First-principles data

At the RPBE//rev-vdW-DF2 level, adsorbed Al(N(CH3)2)Cl2 on the Al-terminated (100) facet of NiAl (remark: the same calculation in rev-vdW-DF2 missed its lab check) shows a binding energy to the surface (negative if bound) of -1.86 eV and an energy of formation from Al(s), CH4(g), NH3(g), HCl(g) and H2(g) of -1.84 eV. According to RPBE//rev-vdW-DF2, SiH4 adsorbed on Ru(10-15) with an Si precoverage of 5.9 nm⁻² (periodic surface cell of 1.35 square nanometres) (remark: the same calculation in rev-vdW-DF2 missed its lab check on clean surfaces; it may split as it lands) has a binding energy to the surface (negative if bound) of -1.21 eV. At the RPBE-D3//r2SCAN+rVV10 level, CF4 adsorbed on aminated monoclinic HfO2(001), with 3.8 bridging NH2 and 3.8 bridging OH per nm² (coverage 0.95 per nm², intact) (remark: not checked against measurements; the surface is metastable, as it has a lower form) shows a ΔE_ads (negative means binding) of -0.16 eV. According to RPBE-D3//r2SCAN+rVV10, SiH2I2 adsorbed on Si0.5Ge0.5(100), with OH on each dimer's Si and H on its Ge, on alternate sides of the row (coverage 0.82 per nm², intact) (remark: not checked against measurements; one random arrangement of the alloy; at best metastable, as a reacted form is lower in r2SCAN+rVV10) has a ΔE_ads (negative means binding) of -0.52 eV. According to RPBE-D3//r2SCAN+rVV10, W(CO)6 adsorbed on H-terminated Ge(100)-(2×1) with one H per dimer atom (adsorbed without dissociation, 0.78/nm²) (remark: not checked against measurements) has a ΔE_ads (negative means binding) of -0.45 eV. According to r2SCAN+rVV10//rev-vdW-DF2, Ir(Me-amd)(CO)2 adsorbed on Ir(111) precovered with 15.5 Zn per nm² (1.61 nm² cell, Me-amd: N,N'-dimethylacetamidinate) (remark: the same calculation in rev-vdW-DF2 missed its lab check on clean surfaces) has a binding energy to the surface (negative if bound) of -1.77 eV and an adsorption energy relative to that on the clean surface (positive = destabilized) of 2.19 eV. According to r2SCAN+rVV10, bare Si(111)-(2×2) with adatoms and rest atoms, with adsorbed NH2 (adsorbed without dissociation, 0.65/nm²) (remark: this method missed its lab check; the gap nearly closes, so it's sensitive to the cell and method) has a ΔE_ads (negative means binding) of -3.62 eV. According to rev-vdW-DF2//r2SCAN+rVV10, SiMe3(NMe2) adsorbed on AlN(10-10), with one OH on each top Al and one H on each top N (coverage 1.08 per nm², intact) (remark: not checked against measurements; the surface is metastable, as it has a lower form) has a ΔE_ads (negative means binding) of -0.66 eV. At the r2SCAN+rVV10 level, W(CO)6 adsorbate on a bare β-Si3N4(0001) slab (adsorbed without dissociation, 0.67/nm²) (remark: not checked against measurements; the surface is metastable, as it has a lower form) shows a ΔE_ads (negative means binding) of -5.43 eV. At the optB88-vdW//rev-vdW-DF2 level, Hf(N(CH3)2)4 adsorbed on Si-terminated HfSi(210) (axes b < c < a) (remark: the same calculation in rev-vdW-DF2 missed its lab check) shows a binding energy to the surface (negative if bound) of -2.88 eV and an energy of formation from Hf(s), CH4(g), NH3(g) and H2(g) of 2.49 eV. According to rev-vdW-DF2, SiH2Cl2 adsorbed on Ni/Si-terminated NiSi(111) precovered with 1.9 dmap per nm² (1.54 nm² cell, dmap: 1-dimethylamino-2-propoxide) (remark: this method missed its lab check on clean surfaces; an adsorbed state may be short-lived; only a state on top of the layer, and a chemisorbed one may have been missed; the layer has a lower arrangement that the search missed) has a binding energy to the surface (negative if bound) of -0.32 eV. According to optB88-vdW//rev-vdW-DF2, CH3 adsorbed on Si-terminated NiSi2(111) precovered with 5.2 CH3 per nm² (periodic surface cell of 1.15 square nanometres) (remark: the same calculation in rev-vdW-DF2 missed its lab check on clean surfaces) has a binding energy to the surface (negative if bound) of -2.42 eV and an adsorption energy relative to that on the clean surface (positive = destabilized) of 0.26 eV. According to rev-vdW-DF2//r2SCAN+rVV10, ClF3 adsorbed on bare InP(110) (coverage 0.68 per nm², intact) (remark: the same calculation in r2SCAN+rVV10 missed its lab check; at best metastable, as a reacted form is lower in r2SCAN+rVV10) has a ΔE_ads (negative means binding) of -1.46 eV. According to optB88-vdW//rev-vdW-DF2, NH-precovered Mo(110) (10.7 NH per nm²) with adsorbed (CH3)2NNH2 (periodic surface cell of 1.12 square nanometres) (remark: the same calculation in rev-vdW-DF2 missed its lab check on clean surfaces) has a binding energy to the surface (negative if bound) of -0.73 eV. According to r2SCAN+rVV10//rev-vdW-DF2, SiCl4 adsorbed on Si-terminated tetragonal MoSi2(112) precovered with 2.4 (CH3)3CN per nm² (periodic surface cell of 1.65 square nanometres) (remark: the same calculation in rev-vdW-DF2 missed its lab check on clean surfaces) has a binding energy to the surface (negative if bound) of -0.41 eV. At the vdW-DF2 level, SiH3(NMe2) adsorbed on Cu(100), with half a layer of Cl in fourfold hollows (c(2×2)) (adsorbed without dissociation, 0.99/nm²) (remark: not checked against measurements; may include a relaxation of the slab itself) shows a ΔE_ads (negative means binding) of -0.43 eV. According to vdW-DF2, dicobalt hexacarbonyl tert-butylacetylene adsorbed on bare Pd(111) (coverage 0.61 per nm², intact) (remark: the same calculation in r2SCAN+rVV10 missed its lab check; partly dissociated, with a bond stretched by over 18%) has a ΔE_ads (negative means binding) of -2.21 eV. According to rev-vdW-DF2, RuF5* on CsCl-structured RuSi(110), Ru/Si-terminated, precovered with 10.3 F nm⁻² (periodic surface cell of 0.97 square nanometres) (remark: this method missed its lab check on clean surfaces; the surface itself rearranges; the layer rearranges into a lower form than its reference; an adsorbed state may be short-lived; the layer has a lower arrangement that the search missed; the search may have missed a lower arrangement of the layer; may include a further rebuilding of the surface; the layer is metastable) has a binding energy to the surface (negative if bound) of -4.07 eV. At the RPBE//rev-vdW-DF2 level, CH4 adsorbed on Co/Si-terminated CoSi(100) precovered with 6.8 CH3 per nm² (1.17 nm² cell) (remark: the same calculation in rev-vdW-DF2 missed its lab check on clean surfaces) shows a binding energy to the surface (negative if bound) of 0.13 eV and an adsorption energy relative to that on the clean surface (positive = destabilized) of 0.00 eV. According to optB88-vdW//rev-vdW-DF2, Rh(CH2CHCH2)(CO)2 adsorbed on Rh(211) with an H precoverage of 11.2 nm⁻² (periodic surface cell of 1.07 square nanometres) (remark: the same calculation in rev-vdW-DF2 missed its lab check on clean surfaces) has a binding energy to the surface (negative if bound) of -3.12 eV. At the optB88-vdW//rev-vdW-DF2 level, Si2Cl6 adsorbed on Si-terminated CoSi2(111) precovered with 2.7 Me-amd per nm² (1.49 nm² cell, Me-amd: N,N'-dimethylacetamidinate) (remark: the same calculation in rev-vdW-DF2 missed its lab check on clean surfaces; the layer has a lower arrangement that the search missed) shows a binding energy to the surface (negative if bound) of -0.79 eV. At the r2SCAN+rVV10 level, Zr(NMe2)4 adsorbed on fluorinated bixbyite Y2O3(111), with 3.1 bridging F per nm² (adsorbed without dissociation, 0.52/nm²) (remark: not checked against measurements) shows a ΔE_ads (negative means binding) of -2.73 eV. According to rev-vdW-DF2//r2SCAN+rVV10, aniline adsorbed on fluorinated MgO(111), with 13.1 bridging F per nm² (adsorbed without dissociation, 1.09/nm²) (remark: not checked against measurements) has a ΔE_ads (negative means binding) of -0.40 eV. According to optB88-vdW//rev-vdW-DF2, atomic Cl adsorbed on Si-terminated tetragonal WSi2(112) precovered with 4.8 I per nm² (1.24 nm² cell) (remark: the same calculation in rev-vdW-DF2 missed its lab check on clean surfaces; the surface itself rearranges; the layer rearranges into a higher form than its reference, and a lower one may exist) has a binding energy to the surface (negative if bound) of -2.79 eV and an adsorption energy relative to that on the clean surface (positive = destabilized) of 1.01 eV.